crystal, space group, system, theory, remark, result
bixbyite In2O3, -, "Al_{In}–Mo_{In} center, charge state +3, on the In site with 6 O neighbors at 2.18 Å and the In site with 6 O neighbors at 2.13–2.23 Å", r2SCAN, -, Bader charge of one In atom 2.8 Å from the defect center 1.93 e; Bader charge of one O atom 2.9 Å from the defect center -1.38 e; Bader charge of one O atom 3.0 Å from the defect center -1.26 e; Bader charge of one O atom 3.6 Å from the defect center -1.13 e; Bader charge of one O atom 3.7 Å from the defect center -1.40 e; Bader charge of one In atom 3.8 Å from the defect center 1.93 e
cubic ScAl, "Pm-3m, No. 221", "vacancy-mediated migration of In, substitutional on the Al site, paired with V_Al", r2SCAN, -, QTAIM (Bader) net atomic charge of In at the saddle point -1.45 e; magnetic moment of In at the transition state 0 Bohr magnetons; saddle-point relaxation volume 15.3 Å3; nearest indium-scandium distance at the transition state 2.96 Å; nearest indium-aluminum distance at the transition state 3.21 Å
"isolated In atom on suspended defect-free single-layer h-BN, strained 2% biaxially in tension", -, where the adatom comes to rest, r2SCAN+rVV10, -, Bader charge of In 0.07 e; Hirshfeld-partitioned spin magnetization on In 0.79 Bohr magnetons; total magnetization 1 Bohr magnetons; shortest In-N distance 2.96 Å; shortest In-B distance 3.24 Å
zinc-blende InP, -, "C_{P}–H_{i} center, charge state 0", r2SCAN, -, average net Bader charge of 3 indium atoms at a distance of 2.4 Å from the defect centre 0.90 e; Bader charge of one In atom 2.8 Å from the defect center 0.81 e; average net Bader charge of 3 phosphorus atoms at a distance of 4.0 Å from the defect centre -0.82 e; average net Bader charge of 4 phosphorus atoms at a distance of 4.1 Å from the defect centre -0.83 e; average net Bader charge of 3 phosphorus atoms at a distance of 4.4 Å from the defect centre -0.83 e
wurtzite GaN, -, "In_{Ga}–Sc_{Ga} center, charge 0, atom: In with 4 N at 2.10 to 2.11 Å, part of the defect", r2SCAN, -, QTAIM atomic charge of In in the ground state 1.53 e
trigonal Nb2N, "P-31m, No. 162", In interstitial migration, r2SCAN, -, Bader charge of In in the lowest-energy configuration -0.86 e; magnetic moment of In in the lowest-energy state 0 Bohr magnetons; relaxation volume Ω_rel of the lowest-energy state 28.1 Å3; shortest In-Nb distance in the lowest-energy state 2.49 Å; shortest In-N distance in the lowest-energy state 3.06 Å
In on Ta's site in amorphous Cu50Ta50, -, mean over sites, r2SCAN, a learned potential made the glass, Bader charge of In -0.16 e; QTAIM atomic volume of In 18.1 Å3; magnetic moment of In 0 Bohr magnetons; distance from In to its nearest neighbor 2.58 Å
tetragonal Ru2Al3, "I4/mmm, No. 139", "vacancy-mediated migration of In, substitutional on the Al site, paired with V_Al", r2SCAN, -, Bader charge of In in the lowest-energy configuration 0.45 e; magnetic moment of In in the lowest-energy state 0 Bohr magnetons; relaxation volume Ω_rel of the lowest-energy state 0.7 Å3; shortest In-Ru distance in the lowest-energy state 2.65 Å; shortest In-Al distance in the lowest-energy state 2.89 Å